We ran HSE06 ΔSCF on r2SCAN+rVV10 geometries on an In atom (bonded to 3 C, and to O of the surface) of intact adsorbed InMe3 on hydroxylated α-Al2O3(0001), with 15.3 bridging OH per nm² (coverage 0.73 per nm²) (remark: not checked against measurements) and found that its BE(In 3d5/2) − BE(In 3d5/2, In bonded to 3 C in gaseous InMe3) is -2.04 eV. When an In atom (bonded to 3 C, and to 3 Ru of the surface) of intact adsorbed InMe3 on Ru(0001) with a quarter monolayer of atomic oxygen adsorbed at hcp hollows in a (2×2) arrangement (0.99 nm⁻² coverage) is calculated with RPBE ΔSCF on r2SCAN+rVV10 geometries (remark: not checked against measurements; at best metastable, as a reacted form is lower), the core-level In 3d5/2 binding-energy shift (relative to In bonded to 3 C in gaseous InMe3, after adding the adsorbate-free surface's work function) is -2.31 eV. When an In atom (in C4H10In; bonded to 2 C, and to 2 O of the surface) of reacted InEt3 (split into C4H10In (on O) and C2H5 (on In)) on clean surface of InGaZnO4 in the amorphous phase (0.86 nm⁻² coverage) is calculated with HSE06 ΔSCF on r2SCAN+rVV10 geometries (remark: not checked against measurements; one small patch, and a learned potential made the glass; other products may be lower), the core-level In 3d5/2 binding-energy shift (relative to In bonded to 3 C in gaseous InEt3) is 0.11 eV. We ran PBEsol ΔSCF on r2SCAN+rVV10 geometries on an In atom (in CH3In; bonded to C, and to Ta of the surface) of reacted InMe3 (split into CH3In (on Ta) and 2 × CH3 (on Ta)) on clean, distorted cubic TaN(100) surface (0.65 nm⁻² coverage) (remark: not checked against measurements; the thin slab distorts; the surface is metastable, as it has a lower form; the slab is probably too thin, so it may be 0.4 eV off; other products may be lower) and found that its core-level In 3d5/2 binding-energy shift (relative to In bonded to 3 C in gaseous InMe3, after adding the adsorbate-free surface's work function) is -2.01 eV. We ran PBEsol ΔSCF on r2SCAN+rVV10 geometries on an In atom (bonded to 3 C, and to 3 Mo of the surface) of intact adsorbed InMe3 on clean (110) surface of molybdenum (0.89 nm⁻² coverage) (remark: not checked against measurements; partly dissociated, with a bond stretched by over 18%; at best metastable, as a reacted form is lower) and found that its core-level In 3d5/2 binding-energy shift (relative to In bonded to 3 C in gaseous InMe3, after adding the adsorbate-free surface's work function) is -2.23 eV. When an In atom (bonded to 2 C, and to N of the surface) of intact adsorbed InMe3 on bare β-Si3N4(0001) (coverage 0.67 per nm²) is calculated with HSE06 ΔSCF on r2SCAN+rVV10 geometries (remark: not checked against measurements; the surface is metastable, as it has a lower form; partly dissociated, with a bond stretched by over 18%; at best metastable, as a reacted form is lower), the BE(In 3d5/2) − BE(In 3d5/2, In bonded to 3 C in gaseous InMe3) is 0.43 eV. We ran r2SCAN ΔSCF on r2SCAN+rVV10 geometries on a surface In atom (bonded to 5 O, and to Cl of the adsorbate; 1.0 Å below the adsorbate-free surface's top heavy atom; one of 2 alike) beside reacted SiMe3Cl (split into C3H9Si (on O) and Cl (on In)) on bare bixbyite In2O3(111) (coverage 0.56 per nm²) (remark: its lab check passed, but had no case like this; other products may be lower) and found that its In 3d5/2 chemical shift referenced to the substrate's own In 3d5/2 line is 0.21 eV, its initial-state contribution to the In 3d5/2 core-level shift relative to the substrate peak is 0.13 eV and its final-state contribution to the In 3d5/2 core-level shift relative to the substrate peak is 0.08 eV. When an In atom (in Cl3In; bonded to 3 Cl, and to Si of the surface) of reacted InCl3 (inserted into a surface Si-Si bond) on Si(100)-(2×1), with one H on each dimer atom (coverage 0.85 per nm²) is calculated with PBEsol ΔSCF on r2SCAN+rVV10 geometries (remark: not checked against measurements; other products may be lower), the XPS chemical shift of In 3d5/2 vs. In bonded to 3 Cl in InCl3(g) is -3.67 eV. We ran HSE06 ΔSCF on r2SCAN+rVV10 geometries on a surface In atom (bonded to 3 P, and to N of the adsorbate; 0.1 Å below the adsorbate-free surface's top heavy atom; one of 2 alike) beside the adsorbed product of the step Hf(NMe2)4 → Hf(NMe2)3* + NMe2* on pristine InP(110) (0.68 nm⁻² coverage) (remark: its lab check passed, but had no case like this; the product may have lower forms) and found that its In 3d5/2 chemical shift referenced to the substrate's own In 3d5/2 line is -0.26 eV. We ran r2SCAN ΔSCF on r2SCAN+rVV10 geometries on an In atom (in CH3In; bonded to C, and to 3 Rh of the surface) of reacted InMe3 (split into CH3In (on Rh) and 2 × CH3 (on Rh)) on clean (111) surface of rhodium (1.01 nm⁻² coverage) (remark: not checked against measurements; other products may be lower) and found that its core-level In 3d5/2 binding-energy shift (relative to In bonded to 3 C in gaseous InMe3, after adding the adsorbate-free surface's work function) is -1.69 eV, its initial-state part of the In 3d5/2 shift (relative to In bonded to 3 C in gaseous InMe3, after adding the adsorbate-free surface's work function) is 1.44 eV and its final-state (screening) part of the In 3d5/2 shift (relative to In bonded to 3 C in gaseous InMe3, after adding the adsorbate-free surface's work function) is -3.13 eV. When an In atom (bonded to 3 C, and to O of the surface) of intact adsorbed InMe3 on non-crystalline HfO2 carrying 6.7 OH per nm² of surface (0.84 nm⁻² coverage) is calculated with PBEsol ΔSCF on r2SCAN+rVV10 geometries (remark: not checked against measurements; one small patch, and a learned potential made the glass), the BE(In 3d5/2) − BE(In 3d5/2, In bonded to 3 C in gaseous InMe3) is -2.56 eV. When an In atom (bonded to 3 C, and to O of the surface) of intact adsorbed InMe3 on SiO2(0001) (α-quartz, 9.7 geminal silanols/nm²) (0.70 nm⁻² coverage) is calculated with HSE06 ΔSCF on r2SCAN+rVV10 geometries (remark: not checked against measurements), the BE(In 3d5/2) − BE(In 3d5/2, In bonded to 3 C in gaseous InMe3) is -1.02 eV. When an In atom (bonded to 5 C) of gaseous (cyclopentadienyl)indium (InCp) (isolated molecule) is calculated with RPBE ΔSCF on r2SCAN+rVV10 geometries (remark: its lab check passed, but lacked some of these elements), the BE(In 3d5/2) − BE(In 3d5/2, In bonded to 3 C in gaseous InMe3) is 0.13 eV. We ran r2SCAN ΔSCF on r2SCAN+rVV10 geometries on an In atom (bonded to 3 C, and to O of the surface) of intact adsorbed InMe3 on TiN(111) slab capped by a complete O plane in place of the next N plane, with one O–H bond per three capping O atoms (1.08 nm⁻² coverage) (remark: not checked against measurements; an idealized termination; the hole is probably overscreened in this small cell) and found that its core-level In 3d5/2 binding-energy shift (relative to In bonded to 3 C in gaseous InMe3, after adding the adsorbate-free surface's work function) is -2.61 eV and its final-state (screening) part of the In 3d5/2 shift (relative to In bonded to 3 C in gaseous InMe3, after adding the adsorbate-free surface's work function) is -1.61 eV. When an In atom (bonded to N and 2 C) of gaseous (bis(trimethylsilyl)amido)diethylindium (InEt2(hmds)) (one molecule in free space) is calculated with PBEsol ΔSCF on r2SCAN+rVV10 geometries (remark: its lab check passed, but lacked some of these elements), the BE(In 3d5/2) − BE(In 3d5/2, In bonded to 3 C in gaseous InMe3) is -0.29 eV. We ran HSE06 ΔSCF on r2SCAN+rVV10 geometries on an In atom (bonded to 3 C) of gaseous triethylindium (InEt3) (isolated molecule) (remark: its lab check passed, but lacked some of these elements) and found that its BE(In 3d5/2) − BE(In 3d5/2, In bonded to 3 C in gaseous InMe3) is -0.36 eV. We ran PBEsol ΔSCF on r2SCAN+rVV10 geometries on an In atom (bonded to 3 C, and to O of the surface) of intact adsorbed InMe3 on bare MgO(100) (coverage 0.71 per nm²) (remark: not checked against measurements) and found that its BE(In 3d5/2) − BE(In 3d5/2, In bonded to 3 C in gaseous InMe3) is -2.04 eV. We ran r2SCAN ΔSCF on r2SCAN+rVV10 geometries on an In atom (in C2H6In; bonded to 2 C, and to As of the surface) of reacted InMe3 (split into C2H6In (on As) and CH3 (on Ga)) on pristine GaAs(110) (0.74 nm⁻² coverage) (remark: not checked against measurements; other products may be lower) and found that its BE(In 3d5/2) − BE(In 3d5/2, In bonded to 3 C in gaseous InMe3) is -0.75 eV, its initial-state part of the In 3d5/2 shift (relative to In bonded to 3 C in gaseous InMe3) is 1.40 eV and its final-state (screening) part of the In 3d5/2 shift (relative to In bonded to 3 C in gaseous InMe3) is -2.15 eV. When an In atom (bonded to 3 C, and to 3 Ir of the surface) of intact adsorbed InMe3 on Ir(111) with one fcc-bound O atom per four top-layer Ir atoms (2×2 periodicity) (0.98 nm⁻² coverage) is calculated with RPBE ΔSCF on r2SCAN+rVV10 geometries (remark: not checked against measurements; at best metastable, as a reacted form is lower), the core-level In 3d5/2 binding-energy shift (relative to In bonded to 3 C in gaseous InMe3, after adding the adsorbate-free surface's work function) is -2.33 eV.